First-principles data

1. Al(C2H5)Cl adsorbed on Al-terminated Al3Ti(110): rev-vdW-DF2 (remark: this method missed its lab check) ΔEf [Al(s), CH₄(g), HCl(g), H₂(g) reference] -0.95 eV